DFT results

[r2SCAN+rVV10] Ir(111) slab with a p(2×2) array of O adatoms in threefold fcc positions (¼ monolayer), surface Ir atom (bonded to 9 Ir, and to Br of the adsorbate; 1.2 Å below the adsorbate-free surface's top heavy atom; one of 2 alike) beside intact adsorbed TiBr4, coverage = 0.98/nm2 (remark: at best metastable, as a reacted form is lower; a bond of the surface opens): shortest bond length Ir-Ir = 2.67 Å, longest bond length Ir-Ir = 2.76 Å, bond length Ir-Br (to the adsorbate) = 2.53 Å